First-principles data

We ran DFT-r2SCAN on Ti$_{3}$VO$_{6}$ [Pc, #7] (remark: the magnetic order is undecided) and found that its maximum local magnetic moment is 1.79 μB, its magnetisation μ$_{0M}$ is 0.11 T, its spin polarization ratio at the Fermi energy (absolute value) is 83 % and its energy by which FM order is favored over the best competing order is 4 meV per magnetic atom.
When ordered In$_{0.25}$Al$_{0.75}$N [I-42m, #121] is calculated with DFT-r2SCAN, the computed band gap E$_{g}$ is 3.02 eV.
We ran DFT-HSE06 on GeNb$_{2}$Te$_{4}$ [P2$_{1}$/c, #14] and found that its computed band gap E$_{g}$ is 0.20 eV.
We ran DFT-r2SCAN on C15 TiFe$_{2}$ and found that its net magnetization is 1.13 Bohr magnetons per atom.
When the (111) surface of TiNbAl2 [Cmmm] is calculated with DFT-r2SCAN, the E$_{vac}$ − E$_{F}$ is 4.09 eV.
We ran DFT-r2SCAN on K4Li25 [I-43m] and found that its theoretical density is 0.68 g/cm3, its E$_{compound}$ − E$_{competing}$ phases is 99 meV/atom, its crystal binding energy relative to isolated atoms is 1.38 eV atom⁻¹ and its Fermi-level density of states is 0.45 per eV per atom.
When PdAlF$_{7}$ [P2$_{1}$/c, #14] is calculated with DFT-HSE06, the computed smallest direct gap is 2.62 eV.
When Ba3Hf5O13 [I-4m2] is calculated with DFT-HSE06, the computed band gap E$_{g}$ is 5.03 eV.
We ran DFT-r2SCAN on AlNbN$_{2}$ [P6$_{3}$mc, #186] and found that its bulk elastic modulus is 257 GPa.
When the (01-15) surface of Bi20Se3 [R-3m] is calculated with r²SCAN+D4, the surface formation energy is 0.46 J m-2.
We ran r²SCAN+D4 on TaWSe4 [P3m1] and found that its mean atomic volume is 21.7 Å³/atom.
We ran r²SCAN+rVV10 on ordered HfPtSn$_{0.5}$Ge$_{0.5}$(112) [I-42d, #122] and found that its surface formation energy is 2.00 J m-2.